Within SG4, LaFClI (R3m) (remark: doubtful: it includes the strain energy of another functional's geometry) is found to have a formation energy per atom of -2.7 eV/atom. V10TiZr (C2/m) was studied in MACE-MPA-0 (machine-learned potential), where its formation energy per atom equals 0.1 eV/atom. Within LDA, IrSnNb6 (Pm-3) is found to have a formation energy per atom of -0.3 eV/atom. Hg2SeTe (P3m1) was studied in SG4, where its formation energy per atom equals -0.1 eV/atom.